DFT results

Q: What does LAK on r²SCAN geometries give for an O atom (bonded to 1 In, 1 Ga and 2 Zn; 1.99 Å from the defect) at an O vacancy (charge +2; the missing O was bonded to 1 In and 2 Ga; nearest metals Ga at 1.6 Å, Ga at 2.1 Å, In at 2.3 Å, In at 3.3 Å and Zn at 3.6 Å) in amorphous InGaZnO4 quenched at 270 K/ps (remark: such values missed their lab check; a learned potential made the glass; includes a lasting rearrangement of the glass)?
A: The ¹⁷O quadrupolar coupling constant C_Q is -2.98 MHz.

Q: What does rev-vdW-DF2//r²SCAN+rVV10 give for the reaction O-H* + HfCp(OMe)3 → O-Hf(C5H5)(OMe)2* + MeOH (HfCp(OMe)3 = (cyclopentadienyl)trimethoxohafnium) on amorphous SiO2 with 4.1 OH per nm² (1.45 nm² cell) (remark: not checked against measurements; one patch of a glass that a learned potential made; the slab has a lower form)?
A: The reaction energy with the products still adsorbed, referenced to the separated reactants is -1.58 eV, the overall reaction energy, separated reactants to separated products is -1.07 eV and the desorption energy of the gaseous by-product is 0.51 eV.